Simulation summary

crystal & symmetry & system & lab value & theory & remark & result \\
\hline
Mo$_4$NbTa & No. 35 & - & - & r²SCAN & - & density 11.15 g/cm^3; average nearest-neighbor distance 2.736 Å; length of lattice vector a 3.193 Å; b-axis lattice constant 4.558 Å; cell parameter along the c axis 13.46 Å; mean bond length between the Ta site and its 8 nearest neighbours 2.780 Å \\
Hg$_2$SSeTeZn & No. 4 & - & - & PET-MAD-S 1.6 (machine-learned potential) & - & compression modulus 50 GPa \\
GeLi$_2$Se$_2$Te & No. 44 & +1.5% equibiaxial strain in (001) & - & r²SCAN & - & length of lattice vector a 4.189 Å; b-axis lattice constant 12.47 Å; cell parameter along the c axis 6.007 Å; density 3.937 g/cm^3; average nearest-neighbor distance 2.449 Å; min. Te–1NN distance 2.679 Å \\
As$_3$P & No. 164 & - & - & r²SCAN & - & near-Fermi-level density of states (DOS, window half-width ≈ 0.4 eV) 0.127 states/eV per atom \\
luzonite-type Ga$_3$InP$_4$ & - & - & - & PBEsol & - & computed band gap E$_g$ 1.17 eV \\
Al$_2$Hf & No. 191 & - & - & PET-OMat-S (machine-learned potential) & - & compression modulus 110 GPa \\
CuHgInS$_4$Si & No. 82 & - & - & PBEsol & without LO-TO splitting & top zone-centre optical mode 495 1/cm \\
As$_2$Na$_4$Zn & No. 166 & - & - & SCAN & doubtful: it includes the strain energy of another functional's geometry & ΔE$_f$ -0.51 eV/atom \\
BiLaZr & No. 129 & - & - & N12 & - & volume 28.7 A^3/atom \\
GeZr & No. 63 & -1.5% equibiaxial strain in (001) & - & LDA & - & near-Fermi-level density of states (DOS, window half-width ≈ 0.2 eV) 0.317 states/eV per atom; mean magnitude of the group velocity on the Fermi surface 4.359 10⁵ m/s; strain energy 6.625 meV per atom; average in-plane stress (tensile positive) -3.880 GPa \\
CdLaMgZn$_2$ & No. 119 & - & - & PET-OMat-S (machine-learned potential) & - & volume 22.8 A^3/atom \\
MgP$_2$Pb & No. 122 & - & - & GAM & - & ΔE$_f$ 0.17 eV/atom \\
Ca$_2$MnO$_6$Se & No. 87 & - & - & PBEsol & not the ground state & volume 11.0 A^3/atom \\
Ba$_3$MgO & No. 221 & -1% equibiaxial strain in (001) & - & HSE06 & - & near-Fermi-level density of states (DOS, window half-width ≈ 0.2 eV) 0.762 states/eV per atom; strain energy 0.307 meV per atom; average in-plane stress (tensile positive) -0.119 GPa \\
BrGaI$_2$ & No. 2 & - & - & r2SCAN+D4 & doubtful: it includes the strain energy of another functional's geometry & ΔE$_f$ -0.90 eV/atom \\
Mg$_3$Sc$_4$Ta & No. 123 & - & - & r2SCAN+rVV10+SOC & - & ΔE$_f$ 0.02 eV/atom \\
CaLaAuCu & F-43m & - & - & HSE06 & - & near-Fermi-level density of states (DOS, window half-width ≈ 0.2 eV) 0.549 states/eV per atom; mean magnitude of the group velocity on the Fermi surface 5.883 10⁵ m/s \\
V2Ni4Al3Ga3 & I4/mmm & - & - & r²SCAN & - & volume 12.5 A^3/atom \\
Ag$_2$Br$_6$CaPb & No. 146 & - & - & PET-OMAD-S (machine-learned potential) & - & volume 29.6 A^3/atom \\
KTaO3 & Pm-3m & started as Pm-3m & band gap = 3.5 eV (perovskite) & HSE06 & - & computed band gap E$_g$ 3.52 eV \\
PbSi2Ge2 & Cm & - & - & r2SCAN+rVV10 & - & volume 24.4 A^3/atom \\
F$_6$GaKSn & No. 149 & - & - & mBEEF & - & reciprocal of the direction-averaged inverse hole effective mass 1.205 m_0 \\
BaHPZn & No. 156 & - & - & AM05 & - & ΔE$_f$ -0.74 eV/atom \\
CdMg$_5$Sn$_2$Zn$_4$ & No. 139 & +0.8% equibiaxial strain in (001) & - & r2SCAN+D3(BJ) & - & near-Fermi-level density of states (DOS, window half-width ≈ 0.4 eV) 0.317 states/eV per atom; strain energy -0.018 meV per atom; average in-plane stress (tensile positive) 0.379 GPa \\
GaInK$_2$O$_4$ & No. 10 & - & - & MACE-MPA-0 (machine-learned potential) & - & lowest optical-branch frequency at the BZ center (negative for an imaginary mode) 90.00 1/cm \\
AsLi$_2$Tl & No. 225 & - & - & r²SCAN & - & density 6.483 g/cm^3; average nearest-neighbor distance 2.900 Å; length of lattice vector a 6.697 Å; mean bond length between the As site and its 8 nearest neighbours 2.900 Å \\
scheelite-type LuVO4 & I41/a & +3% shear strain between [100] and [001] & - & r²SCAN & - & strain energy 1.977 meV per atom; shear stress τ 1.863 GPa \\
AsGaInP & No. 156 & +0.8% equibiaxial strain in (10$\bar{1}$0) & - & GFN1-xTB (tight binding) & - & volume 24.7 A^3/atom \\
SrMnF6 & R-3m & - & - & PBEsol+DMFT & - & largest local d moment surviving at long times in the paramagnet 2.943 Bohr magnetons; largest unscreened (instantaneous) d-shell local moment 3.096 Bohr magnetons \\
CsMg2Cd2P3 & P4mm & - & - & PET-OMat-S (machine-learned potential) & - & lowest optical-branch frequency at the BZ center (negative for an imaginary mode) 33.87 1/cm; orientation-averaged phonon thermal conductivity at 300 K 1.222 W m⁻¹ K⁻¹; lattice thermal conductivity κ$_⊥$ (normal to c) at 300 K 1.682 W m⁻¹ K⁻¹; c-axis phonon thermal conductivity κ$_{ph}$ at T = 300 K 0.301 W m⁻¹ K⁻¹; isotropic average of the lattice thermal conductivity tensor at 300 K in the absence of isotopic disorder 1.236 W m⁻¹ K⁻¹ \\
LaNi2Si2 & I4/mmm & - & - & HSE12s & - & near-Fermi-level density of states (DOS, window half-width ≈ 0.4 eV) 0.516 states/eV per atom \\
BaMgPd2Zn2 & P-3m1 & - & - & LDA & - & lowest optical-branch frequency at the BZ center (negative for an imaginary mode) 64.79 1/cm \\